First-principles data

Task: estimate the HSE06 result for Al₃Mo₂ (space group P4/m).
Answer: lowest zone-center optical phonon frequency (negative if imaginary) 137.6 1/cm

Q: What does HSE06 give for Ag₃Al₂Sr (space group P6/mmm)?
A: The mean atomic volume is 21 Å3/atom.

Q: What does PET-OMat-S (machine-learned potential) give for ordered SrZn₀.₅Cd₁.₅GaSi (space group C2)?
A: The Hill shear modulus is 31.55 GPa, the aggregate Young's modulus Y (VRH) is 78.00 GPa, the Poisson's ratio (Voigt–Reuss–Hill average) is 0.236, the polycrystalline longitudinal elastic wave velocity vl is 4.011 km s⁻¹, the transverse wave speed cT in a polycrystalline solid is 2.358 km s⁻¹ and the θD from the mean sound velocity is 275.1 K.

Task: estimate the SCAN+rVV10 result for CGa₄O₄ (space group I4̄).
Answer: calculated energy gap 2.5 eV

Q: What does r2SCAN give for C₄SiTaV₂ (space group P3m1) (P = 4.5 GPa)?
A: The DOS within ~0.2 eV of EF is 0.400 states/eV per atom.

Task: estimate the PET-OMAD-S+D3(BJ) (machine-learned potential) result for tetragonal SrHfO3 (space group I4/mcm) (+3% biaxial strain in the (001) plane).
Answer: strain energy 22.00 meV atom⁻¹ and average in-plane stress (tensile positive) 8.546 GPa

Task: estimate the PBEsol result for ordered Cd₀.₈Hg₀.₂S₀.₈Te₀.₂ (space group Imm2).
Answer: lowest zone-center optical phonon frequency (negative if imaginary) 27.39 1/cm

Q: What does TM give for As₃BaW (space group C2/m) (P = 4.5 GPa)?
A: The DOS within ~0.2 eV of EF is 0.337 states/eV per atom.

Task: estimate the PBEsol result for AsCuLa₂S₅ (space group Ima2) (remark: without LO-TO splitting).
Answer: maximum zone-center phonon frequency (no LO-TO splitting) 367 1/cm

Q: What does HSE06 give for Ba4SeS2Te (space group Pmmm) (+1.5% uniaxial strain along [001])?
A: The calculated energy gap is 2.6 eV.

Task: estimate the PET-OMAD-S (machine-learned potential) result for O₂SSeSnSr₂ (space group Cm) (+0.5% (100) biaxial strain).
Answer: mean atomic volume 21 Å3/atom

Q: What does r²SCAN+rVV10 give for YNi2B2C (space group I4/mmm) (-2.4% biaxial strain in the (100) plane)?
A: The DOS within ~0.2 eV of EF is 0.427 states/eV per atom.

Q: What does r2SCAN give for Cu₃Sn (space group P6₃/mmc) (biaxially strained by +2% in the (0001) plane, cell otherwise fixed)?
A: The avg. NN distance rNN is 2.634 Å, the smallest first-neighbour distance of copper is 2.593 Å and the maximum first-shell bond length around copper is 3.054 Å.

Task: estimate the HSE06 result for Rb2LiSb (space group F-43m).
Answer: lowest zone-center optical phonon frequency (negative if imaginary) 66.40 1/cm

Task: estimate the HSE06 result for Ga₂SSe₂ (space group Imm2) (+1% (001) biaxial strain).
Answer: calculated energy gap 2.4 eV

Q: What does r2SCAN give for TiNbMoZn (space group P4mm) (-2% uniaxial strain along [001]) (remark: without LO-TO splitting)?
A: The maximum zone-center phonon frequency (no LO-TO splitting) is 285 1/cm.

Task: estimate the HISS+SOC result for CuNiSb₂Sr₂ (space group P6̄m2) (-1.2% (0001) biaxial strain).
Answer: calculated energy gap 0.0 eV

Q: What does r2SCAN give for O₄Zn₂Zr (space group Imma)?
A: The lowest zone-center optical phonon frequency (negative if imaginary) is 44.80 1/cm.

Q: What does WC give for AgCuV₂ (space group P4mm)?
A: The calculated energy gap is 0.0 eV.

Q: What does HISS give for AlZn₂ (space group C2/m) (at the lattice parameters of Au₂Al) (remark: doubtful: it relaxed to a cell whose proportions differ from the given one's by over 8%)?
A: The DOS within ~0.2 eV of EF is 0.288 states/eV per atom.

Task: estimate the TPSSh result for HgZnCdSe3 (space group Cc) (-2% uniaxial strain along [010]).
Answer: calculated energy gap 0.9 eV

Task: estimate the MACE-MPA-0 (machine-learned potential) result for AuRbSeTe₂ (space group C2/c).
Answer: mean atomic volume 37 Å3/atom

Q: What does HSE03 give for L10 FeNi (remark: doubtful: it relaxed to a cell whose proportions differ from the given one's by over 8%)?
A: The calculated energy gap is 0.0 eV.

Task: estimate the rev-vdW-DF2 result for K3Rh3TeSe5 (space group Cm) (remark: doubtful: it includes the strain energy of another functional's geometry).
Answer: formation energy from the elements -0.6 eV atom⁻¹

Task: estimate the r2SCAN result for Cr₂Ta₃ (space group I4/mmm).
Answer: DOS within ~0.2 eV of EF 1.149 states/eV per atom

Task: estimate the r2SCAN result for ordered NbAs₀.₅P₀.₅ (space group R3m).
Answer: mean atomic volume 17 Å3/atom

Q: What does HSE06 give for Rb3TlCl4 (space group I4/mmm)?
A: The calculated lowest direct band-gap energy E_dir is 4.810 eV.

Task: estimate the LAK result for SrSbAsO6 (space group P312).
Answer: mean atomic volume 14 Å3/atom

Q: What does SevenNet-0 (machine-learned potential) give for Au₂PdZn₂ (space group R3̄m) (P = 1.5 GPa) (remark: without LO-TO splitting)?
A: The maximum zone-center phonon frequency (no LO-TO splitting) is 149 1/cm.

Q: What does PET-OMat-S (machine-learned potential) give for CoTe₄Zn₃ (space group P4̄2m)?
A: The Hill shear modulus is 20.61 GPa, the aggregate Young's modulus Y (VRH) is 53.57 GPa, the ω_max(Γ) of the simulation cell is 203.5 1/cm, the Poisson's ratio (Voigt–Reuss–Hill average) is 0.300, the polycrystalline longitudinal elastic wave velocity vl is 3.615 km s⁻¹ and the transverse wave speed cT in a polycrystalline solid is 1.934 km s⁻¹.

Task: estimate the r2SCAN result for Se₅Sn₄ (space group I4/m) (at the lattice parameters of Sn₄S₅) (remark: without LO-TO splitting).
Answer: maximum zone-center phonon frequency (no LO-TO splitting) 168 1/cm

Q: What does HSE06 give for Ag₂SSiTe₃Zn (space group Cm)?
A: The average distance between Ag and its 4 nearest neighbours is 2.733 Å.